[RPBE//rev-vdW-DF2] cyclo[CH2CH2CHCHCH] adsorbed on Si/Ti-terminated C54-TiSi2(131) (axes a < b < c) (remark: the same calculation in rev-vdW-DF2 missed its lab check): formation energy w.r.t. CH4(g) + H2(g) = 5.78 eV
[HISS] interstitial hydrogen close to the interface of Al2O3 with the (0001) face of 4H-SiC, 4.8 Å into the 4H-SiC from interface 2, the C face, (000-1), of 4H-SiC against Al2O3, bonded to 1 C + 1 Si at charge +1, bonded to 3 Si at charge -1, Fermi level at the VBM of 4H-SiC, against H2 molecules (remark: one site in one model; not checked against measurements): formation energy of the +1 charge state = 0.34 eV, formation energy of the 0 charge state = 3.11 eV, formation energy of the -1 charge state = 4.59 eV
[rev-vdW-DF2] CH2CHC(O)CHCCHC_ads on ruthenium (0001) (remark: this method missed its lab check): energy of formation from CH4(g), H2O(g) and H2(g) = 5.88 eV
[RPBE//rev-vdW-DF2] adsorbed CH3N on ε-TaN(10-11) (N termination) (remark: the same calculation in rev-vdW-DF2 missed its lab check): energy of formation from CH4(g), NH3(g) and H2(g) = -0.02 eV
[r2SCAN+rVV10//rev-vdW-DF2] BC adspecies on the Al termination of Al3Ta(110) (remark: the same calculation in rev-vdW-DF2 missed its lab check): energy of formation from BH3(g), CH4(g) and H2(g) = 1.78 eV
[RPBE//rev-vdW-DF2] atomic Ni adsorbed on Ni/Si-terminated NiSi(111) (remark: the same calculation in rev-vdW-DF2 missed its lab check): ΔE_f (reference: Ni(s)) = -0.59 eV
[HSE06 (relaxed in HSE06)] amorphous indium gallium oxide (1:1 In:Ga) with one O replaced by N, O site with bond lengths of 1.82, 2.01 Å (O–Ga) and 2.16, 2.20 Å (O–In) before defect formation, ε_F at the CBM, μ = ½E(N2) and ½E(O2) (remark: a learned potential made the glass; not checked against measurements, and a related check on crystals missed; one site in one model; includes a lasting rearrangement of the glass): energy required to form the defect in charge state -1 = 4.04 eV
[r2SCAN+rVV10//rev-vdW-DF2] Ir(cyclo[CCHCHCHCH])(C2H4)2 adsorbed on Al/Ir-terminated IrAl(110) (remark: the same calculation in rev-vdW-DF2 missed its lab check): ΔE_f (vs. Ir(s), CH4(g), H2(g)) = 9.49 eV
[HSE06] O_i in a-In-Ga-Zn-O (In:Ga:Zn = 2:1:3), at a site where it rests at charge 0 as a peroxide ion, with O bonded to Ga at 1.91 Å, In at 2.38 Å, and O bonded to Zn at 2.01 Å, Zn at 2.02 Å, Zn at 2.15 Å, Fermi level at the conduction band minimum, against ½O2 (remark: a learned potential made the glass; not checked against measurements, and a related check on crystals missed; one site in one model; includes a lasting rearrangement of the glass): energy required to form the defect in charge state -2 = -0.59 eV
[optB88-vdW//rev-vdW-DF2] HCOO_ads on iridium (211) (remark: the same calculation in rev-vdW-DF2 missed its lab check): energy of formation from H2O(g), CH4(g) and H2(g) = 0.32 eV
[r2SCAN+rVV10//rev-vdW-DF2] CH3CH2CH2CH2 adsorbed on Si-terminated ZrSi2(021) (axes c < a < b) (remark: the same calculation in rev-vdW-DF2 missed its lab check): formation energy w.r.t. CH4(g) + H2(g) = 1.56 eV
[HSE06] H interstitial near the amorphous Al2O3/amorphous InGa3Zn2O8 interface, 1.9 Å from interface 1 in a-Al2O3, bonded to 1 O for q = +1 and to 1 Ga for q = -1, E_F at the VBM of a-InGa3Zn2O8, relative to H2 molecules (remark: one site in one model; the H stays a proton, with its electrons on the stack's own atoms; not checked against measurements): formation energy of the 0 charge state = 0.94 eV
[r2SCAN+rVV10//rev-vdW-DF2] PF adsorbed on Rh(111) (remark: the same calculation in rev-vdW-DF2 missed its lab check; the slab's lower magnetic state isn't used): energy of formation from HF(g), PH3(g) and H2(g) = -2.94 eV
[optB88-vdW//rev-vdW-DF2] O(ads) on Mo(110) predosed with Si to 16.9 atoms per nm², in-plane cell area 1.12 nm² (remark: the same calculation in rev-vdW-DF2 missed its lab check on clean surfaces; the surface itself rearranges; the layer rearranges into a higher form than its reference, and a lower one may exist): formation energy w.r.t. H2O(g) + H2(g) = -1.18 eV, coverage-induced change in adsorption energy from the clean surface (positive if weaker) = 0.73 eV
[HISS] chlorine-on-oxygen substitutional defect in InGaZnO4 (amorphous), fourfold-coordinated O site, originally 1.90 Å from Ga, 2.13 Å from Zn, 2.18 and 2.25 Å from two In, Fermi level at the bottom of the conduction band, ½Cl2 and ½O2 as references (remark: a learned potential made the glass; not checked against measurements; one site in one model; includes a lasting rearrangement of the glass): energy required to form the defect in charge state +1 = 2.08 eV
[rev-vdW-DF2] Hf(NH)F4 on Hf/N-terminated HfN(100) (remark: this method missed its lab check; the program warned about an electronic state): E_form using solid Hf and HF, NH3 and H2 gases as references = -11.74 eV